First-principles data

[DFT-r2SCAN] NaSnVO5 in C2/c: calculated E_g^dir = 2.63 eV, calculated E_g (with SOC) = 2.63 eV
[DFT-HSE06] Cd2SnCl8 in I-42m: calculated E_g^dir = 4.43 eV, calculated E_g (with SOC) = 4.39 eV, calculated direct band gap with SOC = 4.39 eV
[DFT-HSE06] C18H16Ge in C2/c, No. 15: calculated E_g^dir = 4.45 eV, calculated E_g (with SOC) = 4.43 eV
[r2SCAN+rVV10] C12H23Al2NO in P-1, No. 2: calculated E_g^dir = 4.20 eV